First-principles data

With r2SCAN, we obtain for interstitial S diffusion in WSi2 (I4/mmm) (remark: not checked against measurements) a migration energy Em within the (001) plane excluding ZPE of 1.04 eV and a ZPE-corrected diffusion barrier in the (001) plane of 1.02 eV.